reaction Mo(CH2CHCH2)Cp(CO)2* → Mo(cyclo[CCHCHCHCH])(CH2CHCH2)(CO)2* + H* on Mo(110) precovered with 11.4 H per nm², 1.75 nm² cell
functional: RPBE//rev-vdW-DF2
energy of the activated complex relative to the reactant in the gas phase: 1.68 eV
difference in gas-referenced transition-state energy between the covered and clean surfaces (covered − clean): 2.73 eV